* (CH3)2NNH2 adsorbate on Ru(0001) predosed with 0.6 p-cymene per square nanometre, 1.59 nm² cell, cymene: p-cymene: rev-vdW-DF2 (remark: this method missed its lab check on clean surfaces; the clean surface's cell may differ in width) ΔΔE_ads vs. clean surface (positive = weaker binding) 0.28 eV
* Mo((CH3)3CN)2Cl2 adsorbed on Mo(110) precovered with 14.3 Zn per nm², slab cell with a surface area of 1.75 nm²: rev-vdW-DF2 (remark: this method missed its lab check on clean surfaces; an adsorbed state may be short-lived; it may split as it lands; the clean surface was searched harder than the layer) ΔΔE_ads vs. clean surface (positive = weaker binding) 4.15 eV